Calculated properties

- uncovered (110) face of molybdenum, surface Mo atom (bonded to 10 Mo, and to Cl of the adsorbate; level with the adsorbate-free surface's top heavy atom; one of 7 alike) beside reacted Si(nPr)Cl3 (split into C3H7Si (on Mo) and 3 × Cl (on Mo)), adsorbate coverage of 0.89 per nm²: r2SCAN on r2SCAN+rVV10 geometries (remark: other products may be lower) ground-state q_Bader(Mo) 0.13 e, Bader charge on core-ionised Mo, counting the hole's positive charge -0.29 e, max–min spread in initial-state Mo 3d5/2 chemical shifts among like atoms 0.07 eV